{"compound": "W2Se3Te", "space_group": "P-3m1", "system": "P-3m1 order with 6% unlike pairs", "method": "PBE+D3(BJ)", "relative energy vs. the P3m1 ordering with 6% heteroatomic pairs [meV atom⁻¹]": 1.147}